crystal, case, theory, remark, core-level In 3d binding-energy shift (relative to its element's mean in the defect-free film) [eV]
amorphous indium-zinc oxide (1:1 In:Zn), "In atom (neighbours O at 2.07, 2.07, 2.07 and 2.13 Å; nearest metal Zn at 3.22 Å; 2.13 Å from the defect) at an O vacancy (charge +2; the missing O was bonded to 2 In and 2 Zn; nearest metals In at 2.1 Å, In at 2.2 Å, Zn at 2.4 Å, Zn at 2.7 Å and Zn at 3.3 Å)", r2SCAN ΔSCF, "not checked against measurements; a learned potential made the glass; without the cell's charged background, about 0.2 eV higher per unit of positive charge", 0.25